DFT results

Hf(HN(CH3)2)(N(CH3)2)2(NH2) adsorbed on Hf/N-terminated HfN(100)
functional: rev-vdW-DF2
remark: this method missed its lab check; the program warned about an electronic state
formation energy (against Hf(s), CH4(g), NH3(g) and H2(g)): 0.56 eV

CH<sub>2</sub>C on the (111) surface of iridium
functional: rev-vdW-DF2
remark: this method missed its lab check
formation energy (against CH4(g) and H2(g)): 1.35 eV

AlH(CH<sub>3</sub>)<sub>2</sub>F* on Al-terminated RuAl(100)
functional: RPBE//rev-vdW-DF2
remark: the same calculation in rev-vdW-DF2 missed its lab check
formation energy (against Al(s), CH4(g), HF(g) and H2(g)): -1.42 eV

(O<sub>2</sub>)_i in amorphous In–Ga–Zn–O (In:Ga:Zn = 2:1:2), adjacent to a void, where the 0 charge state is a spin-triplet O<sub>2</sub> molecule with one O coordinated to no cation and the other to Zn at 2.44 Å, Fermi energy at the conduction band edge, with respect to gaseous O<sub>2</sub>
functional: HISS
remark: a learned potential made the glass; not checked against measurements, and a related check on crystals missed; without dispersion; one site in one model
formation energy (charge 0): 1.09 eV

Mo<sub>2</sub>N(001) slab (β phase, Mo/N termination) with Mo(HF)(NH)F<sub>5</sub> adsorbed
functional: rev-vdW-DF2
remark: this method missed its lab check; a bond is so stretched that an adsorbate may be little more than its pieces; some starts fell apart, so it may be short-lived
formation energy (against Mo(s), HF(g), NH3(g) and H2(g)): -5.16 eV

interstitial N<sub>2</sub> molecule in InGaZnO<sub>4</sub> (amorphous, low density, 5.53 g/cm³), adjacent to a void, where the charge 0 state is an N<sub>2</sub> molecule with no metal bound to either N, Fermi energy at the conduction band edge, relative to gaseous N<sub>2</sub>
functional: HSE06 (relaxed in HSE06)
remark: a learned potential made the glass; not checked against measurements; without dispersion; one site in one model; the glass itself moved as HSE06 relaxed it
formation energy (charge 0): 0.26 eV

interstitial fluorine in amorphous In<sub>2</sub>O<sub>3</sub>, site of a twofold-coordinated fluoride anion at charge -1, F–In distances of 2.22 and 2.24 Å, Fermi energy at the conduction band edge, with respect to ½F<sub>2</sub>
functional: HISS
remark: a learned potential made the glass; not checked against measurements; one site in one model
formation energy (charge -1): -3.08 eV

CH<sub>3</sub>CH<sub>2</sub>C(O)CCHC on the (110) surface of molybdenum
functional: r2SCAN+rVV10//rev-vdW-DF2
remark: the same calculation in rev-vdW-DF2 missed its lab check
formation energy (against CH4(g), H2O(g) and H2(g)): 4.39 eV

silicon adatom on the (0001) surface of ruthenium
functional: optB88-vdW//rev-vdW-DF2
remark: the same calculation in rev-vdW-DF2 missed its lab check
formation energy (against SiH4(g) and H2(g)): -1.13 eV

SiH2OCH(CH2N(CH3)2)(CH3) adsorbed on Ni/Si-terminated NiSi(010) (axes b < a < c)
functional: RPBE//rev-vdW-DF2
remark: the same calculation in rev-vdW-DF2 missed its lab check
formation energy (against CH4(g), NH3(g), H2O(g), SiH4(g) and H2(g)): 5.13 eV

Co(CH<sub>2</sub>CHCH)(CO)<sub>3</sub> adsorbate on the Al/Co-terminated CoAl(110) facet
functional: rev-vdW-DF2
remark: this method missed its lab check; the program warned about an electronic state; some starts fell apart, so it may be short-lived
formation energy (against Co(s), CH4(g), H2O(g) and H2(g)): 6.06 eV

extra H atom at an interstitial site near the amorphous HfO<sub>2</sub>/amorphous InGaZnO<sub>4</sub> interface, 5.8 Å into the amorphous InGaZnO4 from interface 1, bonded to 1 O at charge +1, bonded to 1 Ga + 1 In + 1 Zn at charge -1, Fermi level at the VBM of amorphous InGaZnO4, against H2 molecules
functional: r²SCAN
remark: one site in one model; not checked against measurements
formation energy (charge +1): -2.17 eV
formation energy (charge -1): 2.82 eV

interstitial Cl in amorphous In-Ga-O with an In/Ga atomic ratio of 3/1, at a site where it rests at charge -1 as a chloride ion, with Cl bonded to In at 2.59 Å, In at 2.61 Å, In at 2.69 Å, In at 2.95 Å, Fermi level at the conduction band minimum, against ½Cl2
functional: HSE06 (relaxed in HSE06)
remark: a learned potential made the glass; not checked against measurements; one site in one model; includes a lasting rearrangement of the glass
formation energy (charge -1): -0.41 eV

interstitial N<sub>2</sub> in amorphous In-Zn-O (In:Zn = 5:1), at a void-edge site hosting molecular N<sub>2</sub> at q = 0, one N coordinated to In at 2.53 Å, the other not metal-coordinated, E<sub>F</sub> = E<sub>C</sub>, N<sub>2</sub> gas reference
functional: HISS
remark: a learned potential made the glass; not checked against measurements; without dispersion; one site in one model
formation energy (charge 0): 1.09 eV

SiF/PtSi(011), Si-terminated, axes b < a < c
functional: RPBE//rev-vdW-DF2
remark: the same calculation in rev-vdW-DF2 missed its lab check
formation energy (against HF(g), SiH4(g) and H2(g)): -1.00 eV

P2 on the (211) surface of rhodium
functional: optB88-vdW//rev-vdW-DF2
remark: the same calculation in rev-vdW-DF2 missed its lab check; a pose with a barely broken bond is lower; some starts fell apart, so it may be short-lived
formation energy (against PH3(g) and H2(g)): -4.10 eV

interstitial O in a non-crystalline In-Ga-Zn mixed oxide (In:Ga:Zn = 1:1:2 by moles of metal), at a site where it rests at charge 0 as a peroxide ion, with O bonded to Ga at 1.93 Å, In at 2.19 Å, and O bonded to In at 2.07 Å, Zn at 2.20 Å, Fermi level at the conduction band minimum, against ½O2
functional: HSE
remark: a learned potential made the glass; not checked against measurements, and a related check on crystals missed; a single hole may be bound too weakly; one site in one model
formation energy (charge -1): 0.46 eV

Ta(N(CH<sub>3</sub>)<sub>2</sub>)2 adsorbed on a (110)-oriented, aluminum-terminated Al<sub>3</sub>Ta substrate
functional: rev-vdW-DF2
remark: this method missed its lab check
formation energy (against Ta(s), CH4(g), NH3(g) and H2(g)): 2.71 eV

interstitial F in a non-crystalline In-Ga-Zn mixed oxide (In:Ga:Zn = 1:3:2 by moles of metal), site where it relaxes to a fluoride ion in charge state -1, d(F–Zn) = 2.07, 2.24 Å, d(F–Ga) = 2.09 Å, E<sub>F</sub> = E<sub>CBM</sub>, μ_F = ½E(F<sub>2</sub>)
functional: DD-PBE0
remark: a learned potential made the glass; not checked against measurements; one site in one model
formation energy (charge -1): -4.10 eV

F on O's site in amorphous In-Ga-Zn oxide (In:Ga:Zn = 3:1:2), at an O site originally bonded to In at 2.08 Å, In at 2.16 Å, In at 2.20 Å, In at 2.28 Å, Fermi level at the conduction band minimum, against ½F2 and ½O2
functional: HSE06 (relaxed in HSE06)
remark: a learned potential made the glass; not checked against measurements; one site in one model
formation energy (charge +1): -0.54 eV
formation energy (charge -1): 0.62 eV

SiCH3 adsorbed on Si-terminated NiSi2(111)
functional: r2SCAN+rVV10//rev-vdW-DF2
remark: the same calculation in rev-vdW-DF2 missed its lab check
formation energy (against CH4(g), SiH4(g) and H2(g)): 0.14 eV

(N<sub>2</sub>)_i in amorphous In–Ga–Zn–O (In:Ga:Zn = 2:2:1), adjacent to a void, where the charge 0 state is an N<sub>2</sub> molecule with no metal bound to either N, Fermi energy at the conduction band edge, relative to gaseous N<sub>2</sub>
functional: r²SCAN
remark: a learned potential made the glass; not checked against measurements; without dispersion; one site in one model
formation energy (charge 0): 1.17 eV

adsorbed NH<sub>2</sub> on tetragonal MoSi<sub>2</sub>(112) (Si termination, Si precoverage 16.9 nm⁻²), A = 1.24 nm²
functional: RPBE//rev-vdW-DF2
remark: the same calculation in rev-vdW-DF2 missed its lab check on clean surfaces; the surface itself rearranges; the layer rearranges into a lower form than its reference; the layer has a lower arrangement that the search missed
formation energy (against NH3(g) and H2(g)): -0.72 eV
change in adsorption energy from the clean surface (positive if weaker): -0.02 eV

F-for-O substitution in amorphous Ga-Zn oxide with 2 Ga to every 1 Zn, O site, d(Ga–O) = 1.84, 1.86, 1.87 Å in the defect-free cell, E<sub>F</sub> = E<sub>CBM</sub>, chemical potentials from ½F<sub>2</sub> and ½O<sub>2</sub>
functional: HISS
remark: a learned potential made the glass; not checked against measurements; one site in one model; the ion has left its site, so it's more like an interstitial near a neutral vacancy
formation energy (charge -1): 0.61 eV